{"formula": "rhombohedral Zr5Ge2C3", "sg": "R-3m, #166", "xc": "r²SCAN", "magnetic moment [μB/atom]": 0.00}
{"formula": "Ba7CaZn16O24", "sg": "Fmmm", "xc": "r2SCANh", "magnetic moment [μB/atom]": 0.00}